DFT results

crystal	system	theory	remark	ΔEB(Hf 4f7/2) relative to the substrate line [eV]
a-HfO2 (6.7 OH/nm²)	surface Hf atom (bonded to 6 O, and to F of the adsorbate; 3.3 Å below the adsorbate-free surface's top heavy atom) beside intact adsorbed SiMe3F, θ = 0.84 nm⁻²	HSE06 ΔSCF on r2SCAN+rVV10 geometries	its lab check passed, but had no case like this; one small patch, and a learned potential made the glass; less sure for a transition metal in a compound	0.34